Calculated properties

Compound & Symmetry & Functional & Remark & Result \\
\hline
cubic Mn$_2$GeO$_4$ & Fd-3m & r2SCAN+U & without scattering by spins & κ$_L$ along a at 300 K (BTE, r2SCAN+U) 11.39 W m-1 K-1; κ$_{lat}$,b (300 K, BTE, r²SCAN+U) 11.39 W m-1 K-1; κ$_L$ along c at 300 K (r2SCAN+U, phonon BTE) 11.39 W m-1 K-1; phonon thermal conductivity κ$_{ph}$ in the direction where it is highest, from the Boltzmann equation with r2SCAN+U at 300 K 11.39 W m-1 K-1; average lattice thermal conductivity of the isotopically pure crystal at 300 K (BTE, r2SCAN+U) 11.45 W m-1 K-1 \\
GdCrO3 & Pnma & r2SCAN+U & without scattering by spins & κ$_L$ along a at 300 K (BTE, r2SCAN+U) 9.11 W m-1 K-1; κ$_{lat}$,b (300 K, BTE, r²SCAN+U) 9.58 W m-1 K-1; κ$_L$ along c at 300 K (r2SCAN+U, phonon BTE) 9.70 W m-1 K-1; phonon thermal conductivity κ$_{ph}$ in the direction where it is highest, from the Boltzmann equation with r2SCAN+U at 300 K 9.70 W m-1 K-1; average lattice thermal conductivity of the isotopically pure crystal at 300 K (BTE, r2SCAN+U) 9.56 W m-1 K-1 \\
monoclinic MoAlO$_3$ & P2$_1$/m & r2SCAN+U & without scattering by spins & κ$_L$ along a at 300 K (BTE, r2SCAN+U) 26.53 W m-1 K-1; κ$_{lat}$,b (300 K, BTE, r²SCAN+U) 44.33 W m-1 K-1; κ$_L$ along c at 300 K (r2SCAN+U, phonon BTE) 16.71 W m-1 K-1; phonon thermal conductivity κ$_{ph}$ in the direction where it is highest, from the Boltzmann equation with r2SCAN+U at 300 K 44.33 W m-1 K-1; average lattice thermal conductivity of the isotopically pure crystal at 300 K (BTE, r2SCAN+U) 30.72 W m-1 K-1 \\
orthorhombic VO & Pmmn & r2SCAN+U & without scattering by spins & κ$_L$ along a at 300 K (BTE, r2SCAN+U) 73.61 W m-1 K-1; κ$_{lat}$,b (300 K, BTE, r²SCAN+U) 62.34 W m-1 K-1; κ$_L$ along c at 300 K (r2SCAN+U, phonon BTE) 55.59 W m-1 K-1; phonon thermal conductivity κ$_{ph}$ in the direction where it is highest, from the Boltzmann equation with r2SCAN+U at 300 K 73.61 W m-1 K-1; average lattice thermal conductivity of the isotopically pure crystal at 300 K (BTE, r2SCAN+U) 63.89 W m-1 K-1 \\
triclinic BaCuO$_4$ & P-1 & r2SCAN+U & without scattering by spins & κ$_L$ along a at 300 K (BTE, r2SCAN+U) 2.57 W m-1 K-1; κ$_{lat}$,b (300 K, BTE, r²SCAN+U) 2.76 W m-1 K-1; κ$_L$ along c at 300 K (r2SCAN+U, phonon BTE) 2.38 W m-1 K-1; phonon thermal conductivity κ$_{ph}$ in the direction where it is highest, from the Boltzmann equation with r2SCAN+U at 300 K 3.28 W m-1 K-1; average lattice thermal conductivity of the isotopically pure crystal at 300 K (BTE, r2SCAN+U) 2.66 W m-1 K-1 \\
orthorhombic Mn$_3$Co$_2$O$_8$ & Pmn2$_1$ & r2SCAN+U & without scattering by spins & κ$_L$ along a at 300 K (BTE, r2SCAN+U) 22.78 W m-1 K-1; κ$_{lat}$,b (300 K, BTE, r²SCAN+U) 22.15 W m-1 K-1; κ$_L$ along c at 300 K (r2SCAN+U, phonon BTE) 10.42 W m-1 K-1; phonon thermal conductivity κ$_{ph}$ in the direction where it is highest, from the Boltzmann equation with r2SCAN+U at 300 K 22.78 W m-1 K-1; average lattice thermal conductivity of the isotopically pure crystal at 300 K (BTE, r2SCAN+U) 18.50 W m-1 K-1 \\
monoclinic TiMgLa$_2$O$_6$ & P2$_1$/c & r2SCAN+U & - & κ$_L$ along a at 300 K (BTE, r2SCAN+U) 4.82 W m-1 K-1; κ$_{lat}$,b (300 K, BTE, r²SCAN+U) 3.94 W m-1 K-1; κ$_L$ along c at 300 K (r2SCAN+U, phonon BTE) 4.76 W m-1 K-1; phonon thermal conductivity κ$_{ph}$ in the direction where it is highest, from the Boltzmann equation with r2SCAN+U at 300 K 4.92 W m-1 K-1; mean free path at which the normalized cumulative κ$_{ph}$ reaches 0.5 at 300 K in r²SCAN+U BTE calculations 72.4 nm; average lattice thermal conductivity of the isotopically pure crystal at 300 K (BTE, r2SCAN+U) 4.41 W m-1 K-1 \\
monoclinic NiLi$_2$O$_3$ & C2/m & r2SCAN+U & - & κ$_L$ along a at 300 K (BTE, r2SCAN+U) 14.72 W m-1 K-1; κ$_{lat}$,b (300 K, BTE, r²SCAN+U) 13.57 W m-1 K-1; κ$_L$ along c at 300 K (r2SCAN+U, phonon BTE) 8.19 W m-1 K-1; phonon thermal conductivity κ$_{ph}$ in the direction where it is highest, from the Boltzmann equation with r2SCAN+U at 300 K 14.72 W m-1 K-1; mean free path at which the normalized cumulative κ$_{ph}$ reaches 0.5 at 300 K in r²SCAN+U BTE calculations 24.2 nm; average lattice thermal conductivity of the isotopically pure crystal at 300 K (BTE, r2SCAN+U) 12.14 W m-1 K-1 \\
tetragonal V$_4$CaO$_9$ & P4/n & r2SCAN+U & without scattering by spins & κ$_L$ along a at 300 K (BTE, r2SCAN+U) 10.36 W m-1 K-1; κ$_{lat}$,b (300 K, BTE, r²SCAN+U) 10.36 W m-1 K-1; κ$_L$ along c at 300 K (r2SCAN+U, phonon BTE) 4.39 W m-1 K-1; phonon thermal conductivity κ$_{ph}$ in the direction where it is highest, from the Boltzmann equation with r2SCAN+U at 300 K 10.36 W m-1 K-1; average lattice thermal conductivity of the isotopically pure crystal at 300 K (BTE, r2SCAN+U) 8.43 W m-1 K-1 \\
spinel Mn$_2$CdO$_4$ & - & r2SCAN+U & without scattering by spins & κ$_L$ along a at 300 K (BTE, r2SCAN+U) 10.53 W m-1 K-1; κ$_{lat}$,b (300 K, BTE, r²SCAN+U) 10.53 W m-1 K-1; κ$_L$ along c at 300 K (r2SCAN+U, phonon BTE) 5.39 W m-1 K-1; phonon thermal conductivity κ$_{ph}$ in the direction where it is highest, from the Boltzmann equation with r2SCAN+U at 300 K 10.53 W m-1 K-1; average lattice thermal conductivity of the isotopically pure crystal at 300 K (BTE, r2SCAN+U) 8.90 W m-1 K-1 \\
orthorhombic GaFeMnO$_4$ & Imma & r2SCAN+U & without scattering by spins & κ$_L$ along a at 300 K (BTE, r2SCAN+U) 15.41 W m-1 K-1; κ$_{lat}$,b (300 K, BTE, r²SCAN+U) 15.41 W m-1 K-1; κ$_L$ along c at 300 K (r2SCAN+U, phonon BTE) 16.11 W m-1 K-1; phonon thermal conductivity κ$_{ph}$ in the direction where it is highest, from the Boltzmann equation with r2SCAN+U at 300 K 16.11 W m-1 K-1; average lattice thermal conductivity of the isotopically pure crystal at 300 K (BTE, r2SCAN+U) 15.69 W m-1 K-1 \\
1T-NiLi$_2$O$_2$ & - & r2SCAN+U & without scattering by spins & κ$_L$ along a at 300 K (BTE, r2SCAN+U) 13.96 W m-1 K-1; κ$_{lat}$,b (300 K, BTE, r²SCAN+U) 13.96 W m-1 K-1; κ$_L$ along c at 300 K (r2SCAN+U, phonon BTE) 9.46 W m-1 K-1; phonon thermal conductivity κ$_{ph}$ in the direction where it is highest, from the Boltzmann equation with r2SCAN+U at 300 K 13.96 W m-1 K-1; average lattice thermal conductivity of the isotopically pure crystal at 300 K (BTE, r2SCAN+U) 12.73 W m-1 K-1 \\
triclinic W$_4$ZnCu$_3$O$_{16}$ & P1 & r2SCAN+U & without scattering by spins & κ$_L$ along a at 300 K (BTE, r2SCAN+U) 3.64 W m-1 K-1; κ$_{lat}$,b (300 K, BTE, r²SCAN+U) 5.51 W m-1 K-1; κ$_L$ along c at 300 K (r2SCAN+U, phonon BTE) 2.49 W m-1 K-1; phonon thermal conductivity κ$_{ph}$ in the direction where it is highest, from the Boltzmann equation with r2SCAN+U at 300 K 5.87 W m-1 K-1; average lattice thermal conductivity of the isotopically pure crystal at 300 K (BTE, r2SCAN+U) 3.97 W m-1 K-1 \\
NbV3O8 & Cm & r2SCAN+U & without scattering by spins & κ$_L$ along a at 300 K (BTE, r2SCAN+U) 5.28 W m-1 K-1; κ$_{lat}$,b (300 K, BTE, r²SCAN+U) 8.60 W m-1 K-1; κ$_L$ along c at 300 K (r2SCAN+U, phonon BTE) 5.51 W m-1 K-1; phonon thermal conductivity κ$_{ph}$ in the direction where it is highest, from the Boltzmann equation with r2SCAN+U at 300 K 8.60 W m-1 K-1; average lattice thermal conductivity of the isotopically pure crystal at 300 K (BTE, r2SCAN+U) 6.50 W m-1 K-1 \\
tetragonal Co$_2$CaO$_4$ & I4$_1$/a & r2SCAN+U+rVV10 & without scattering by spins & κ$_L$ along a at 300 K (BTE, r2SCAN+U) 5.38 W m-1 K-1; κ$_{lat}$,b (300 K, BTE, r²SCAN+U) 5.38 W m-1 K-1; κ$_L$ along c at 300 K (r2SCAN+U, phonon BTE) 8.39 W m-1 K-1; average lattice thermal conductivity of the isotopically pure crystal at 300 K (BTE, r2SCAN+U) 6.40 W m-1 K-1; phonon thermal conductivity κ$_{ph}$ in the direction where it is highest, from the Boltzmann equation with r2SCAN+U at 300 K 8.39 W m-1 K-1 \\
orthorhombic MnTeO$_3$ & Pnma & r2SCAN+U & without scattering by spins & κ$_L$ along a at 300 K (BTE, r2SCAN+U) 2.26 W m-1 K-1; κ$_{lat}$,b (300 K, BTE, r²SCAN+U) 2.78 W m-1 K-1; κ$_L$ along c at 300 K (r2SCAN+U, phonon BTE) 2.04 W m-1 K-1; phonon thermal conductivity κ$_{ph}$ in the direction where it is highest, from the Boltzmann equation with r2SCAN+U at 300 K 2.78 W m-1 K-1; average lattice thermal conductivity of the isotopically pure crystal at 300 K (BTE, r2SCAN+U) 2.38 W m-1 K-1 \\
triclinic Ba$_2$Cu$_7$As$_6$O$_{24}$ & P-1 & r2SCAN+U & without scattering by spins & κ$_L$ along a at 300 K (BTE, r2SCAN+U) 2.22 W m-1 K-1; κ$_{lat}$,b (300 K, BTE, r²SCAN+U) 1.59 W m-1 K-1; κ$_L$ along c at 300 K (r2SCAN+U, phonon BTE) 2.05 W m-1 K-1; phonon thermal conductivity κ$_{ph}$ in the direction where it is highest, from the Boltzmann equation with r2SCAN+U at 300 K 2.34 W m-1 K-1; average lattice thermal conductivity of the isotopically pure crystal at 300 K (BTE, r2SCAN+U) 1.96 W m-1 K-1 \\
triclinic V$_6$Cu$_{11}$O$_{26}$ & P-1 & r2SCAN+U & without scattering by spins & κ$_L$ along a at 300 K (BTE, r2SCAN+U) 2.08 W m-1 K-1; κ$_{lat}$,b (300 K, BTE, r²SCAN+U) 1.62 W m-1 K-1; κ$_L$ along c at 300 K (r2SCAN+U, phonon BTE) 2.63 W m-1 K-1; phonon thermal conductivity κ$_{ph}$ in the direction where it is highest, from the Boltzmann equation with r2SCAN+U at 300 K 2.71 W m-1 K-1; average lattice thermal conductivity of the isotopically pure crystal at 300 K (BTE, r2SCAN+U) 2.07 W m-1 K-1 \\
orthorhombic TiMn$_2$O$_4$ & Pnma & r2SCAN+U & without scattering by spins & κ$_L$ along a at 300 K (BTE, r2SCAN+U) 1.38 W m-1 K-1; κ$_{lat}$,b (300 K, BTE, r²SCAN+U) 2.74 W m-1 K-1; κ$_L$ along c at 300 K (r2SCAN+U, phonon BTE) 2.57 W m-1 K-1; phonon thermal conductivity κ$_{ph}$ in the direction where it is highest, from the Boltzmann equation with r2SCAN+U at 300 K 2.74 W m-1 K-1; average lattice thermal conductivity of the isotopically pure crystal at 300 K (BTE, r2SCAN+U) 2.24 W m-1 K-1 \\
Ba2CrTaO6 & P63/mmc & r2SCAN+U & without scattering by spins & κ$_L$ along a at 300 K (BTE, r2SCAN+U) 5.94 W m-1 K-1; κ$_{lat}$,b (300 K, BTE, r²SCAN+U) 5.94 W m-1 K-1; κ$_L$ along c at 300 K (r2SCAN+U, phonon BTE) 5.49 W m-1 K-1; phonon thermal conductivity κ$_{ph}$ in the direction where it is highest, from the Boltzmann equation with r2SCAN+U at 300 K 5.94 W m-1 K-1; average lattice thermal conductivity of the isotopically pure crystal at 300 K (BTE, r2SCAN+U) 5.86 W m-1 K-1 \\
triclinic CrCuO$_4$ & P-1 & r2SCAN+U & without scattering by spins & κ$_L$ along a at 300 K (BTE, r2SCAN+U) 3.86 W m-1 K-1; κ$_{lat}$,b (300 K, BTE, r²SCAN+U) 4.06 W m-1 K-1; κ$_L$ along c at 300 K (r2SCAN+U, phonon BTE) 3.20 W m-1 K-1; phonon thermal conductivity κ$_{ph}$ in the direction where it is highest, from the Boltzmann equation with r2SCAN+U at 300 K 6.77 W m-1 K-1; average lattice thermal conductivity of the isotopically pure crystal at 300 K (BTE, r2SCAN+U) 4.51 W m-1 K-1 \\
rhombohedral CrAl$_3$O$_6$ & R3 & r2SCAN+U & without scattering by spins & κ$_L$ along a at 300 K (BTE, r2SCAN+U) 28.56 W m-1 K-1; κ$_{lat}$,b (300 K, BTE, r²SCAN+U) 28.56 W m-1 K-1; κ$_L$ along c at 300 K (r2SCAN+U, phonon BTE) 29.87 W m-1 K-1; phonon thermal conductivity κ$_{ph}$ in the direction where it is highest, from the Boltzmann equation with r2SCAN+U at 300 K 29.87 W m-1 K-1; average lattice thermal conductivity of the isotopically pure crystal at 300 K (BTE, r2SCAN+U) 29.10 W m-1 K-1 \\
olivine-type CoCaGeO$_4$ & - & r2SCAN+U & without scattering by spins & κ$_L$ along a at 300 K (BTE, r2SCAN+U) 4.30 W m-1 K-1; κ$_{lat}$,b (300 K, BTE, r²SCAN+U) 6.41 W m-1 K-1; κ$_L$ along c at 300 K (r2SCAN+U, phonon BTE) 7.67 W m-1 K-1; phonon thermal conductivity κ$_{ph}$ in the direction where it is highest, from the Boltzmann equation with r2SCAN+U at 300 K 7.67 W m-1 K-1; average lattice thermal conductivity of the isotopically pure crystal at 300 K (BTE, r2SCAN+U) 6.19 W m-1 K-1 \\
Na2CuFeO4 & P2/m & r2SCAN+U & without scattering by spins & κ$_L$ along a at 300 K (BTE, r2SCAN+U) 15.17 W m-1 K-1; κ$_{lat}$,b (300 K, BTE, r²SCAN+U) 16.25 W m-1 K-1; κ$_L$ along c at 300 K (r2SCAN+U, phonon BTE) 8.67 W m-1 K-1; phonon thermal conductivity κ$_{ph}$ in the direction where it is highest, from the Boltzmann equation with r2SCAN+U at 300 K 16.25 W m-1 K-1; average lattice thermal conductivity of the isotopically pure crystal at 300 K (BTE, r2SCAN+U) 13.16 W m-1 K-1 \\
trigonal V$_4$Ti$_2$O$_9$ & P-3c1 & r2SCAN+U & without scattering by spins & κ$_L$ along a at 300 K (BTE, r2SCAN+U) 15.48 W m-1 K-1; κ$_{lat}$,b (300 K, BTE, r²SCAN+U) 15.48 W m-1 K-1; κ$_L$ along c at 300 K (r2SCAN+U, phonon BTE) 14.14 W m-1 K-1; phonon thermal conductivity κ$_{ph}$ in the direction where it is highest, from the Boltzmann equation with r2SCAN+U at 300 K 15.48 W m-1 K-1; average lattice thermal conductivity of the isotopically pure crystal at 300 K (BTE, r2SCAN+U) 15.23 W m-1 K-1 \\
monoclinic NiZnGe$_2$O$_6$ & C2/c & r2SCAN+U & without scattering by spins & κ$_L$ along a at 300 K (BTE, r2SCAN+U) 5.71 W m-1 K-1; κ$_{lat}$,b (300 K, BTE, r²SCAN+U) 5.99 W m-1 K-1; κ$_L$ along c at 300 K (r2SCAN+U, phonon BTE) 8.34 W m-1 K-1; phonon thermal conductivity κ$_{ph}$ in the direction where it is highest, from the Boltzmann equation with r2SCAN+U at 300 K 9.95 W m-1 K-1; average lattice thermal conductivity of the isotopically pure crystal at 300 K (BTE, r2SCAN+U) 7.07 W m-1 K-1 \\
orthorhombic CrDyO$_3$ & - & r2SCAN+U & without scattering by spins & κ$_L$ along a at 300 K (BTE, r2SCAN+U) 9.97 W m-1 K-1; κ$_{lat}$,b (300 K, BTE, r²SCAN+U) 9.31 W m-1 K-1; κ$_L$ along c at 300 K (r2SCAN+U, phonon BTE) 9.42 W m-1 K-1; phonon thermal conductivity κ$_{ph}$ in the direction where it is highest, from the Boltzmann equation with r2SCAN+U at 300 K 9.97 W m-1 K-1; average lattice thermal conductivity of the isotopically pure crystal at 300 K (BTE, r2SCAN+U) 9.63 W m-1 K-1 \\
tetragonal Cu$_2$CaRaO$_4$ & P4/mmm & r2SCAN+U & without scattering by spins & κ$_L$ along a at 300 K (BTE, r2SCAN+U) 6.17 W m-1 K-1; κ$_{lat}$,b (300 K, BTE, r²SCAN+U) 6.17 W m-1 K-1; κ$_L$ along c at 300 K (r2SCAN+U, phonon BTE) 2.40 W m-1 K-1; phonon thermal conductivity κ$_{ph}$ in the direction where it is highest, from the Boltzmann equation with r2SCAN+U at 300 K 6.17 W m-1 K-1; average lattice thermal conductivity of the isotopically pure crystal at 300 K (BTE, r2SCAN+U) 4.96 W m-1 K-1 \\
tetragonal VPtO$_4$ & I4$_1$md & r2SCAN+U & without scattering by spins & κ$_L$ along a at 300 K (BTE, r2SCAN+U) 22.51 W m-1 K-1; κ$_{lat}$,b (300 K, BTE, r²SCAN+U) 22.51 W m-1 K-1; κ$_L$ along c at 300 K (r2SCAN+U, phonon BTE) 34.46 W m-1 K-1; phonon thermal conductivity κ$_{ph}$ in the direction where it is highest, from the Boltzmann equation with r2SCAN+U at 300 K 34.46 W m-1 K-1; average lattice thermal conductivity of the isotopically pure crystal at 300 K (BTE, r2SCAN+U) 26.60 W m-1 K-1 \\
monoclinic VNbO$_4$ & C2/m & r2SCAN+U & without scattering by spins & κ$_L$ along a at 300 K (BTE, r2SCAN+U) 7.24 W m-1 K-1; κ$_{lat}$,b (300 K, BTE, r²SCAN+U) 10.96 W m-1 K-1; κ$_L$ along c at 300 K (r2SCAN+U, phonon BTE) 8.41 W m-1 K-1; phonon thermal conductivity κ$_{ph}$ in the direction where it is highest, from the Boltzmann equation with r2SCAN+U at 300 K 10.96 W m-1 K-1; average lattice thermal conductivity of the isotopically pure crystal at 300 K (BTE, r2SCAN+U) 8.79 W m-1 K-1 \\
Ga4V2O9 & C2/c & r2SCAN+U & without scattering by spins & κ$_L$ along a at 300 K (BTE, r2SCAN+U) 8.49 W m-1 K-1; κ$_{lat}$,b (300 K, BTE, r²SCAN+U) 7.52 W m-1 K-1; κ$_L$ along c at 300 K (r2SCAN+U, phonon BTE) 9.48 W m-1 K-1; phonon thermal conductivity κ$_{ph}$ in the direction where it is highest, from the Boltzmann equation with r2SCAN+U at 300 K 9.48 W m-1 K-1; average lattice thermal conductivity of the isotopically pure crystal at 300 K (BTE, r2SCAN+U) 8.52 W m-1 K-1 \\
triclinic MoVCrO$_7$ & P-1 & r2SCAN+U & without scattering by spins & κ$_L$ along a at 300 K (BTE, r2SCAN+U) 2.88 W m-1 K-1; κ$_{lat}$,b (300 K, BTE, r²SCAN+U) 2.00 W m-1 K-1; κ$_L$ along c at 300 K (r2SCAN+U, phonon BTE) 2.24 W m-1 K-1; phonon thermal conductivity κ$_{ph}$ in the direction where it is highest, from the Boltzmann equation with r2SCAN+U at 300 K 2.94 W m-1 K-1; average lattice thermal conductivity of the isotopically pure crystal at 300 K (BTE, r2SCAN+U) 2.38 W m-1 K-1 \\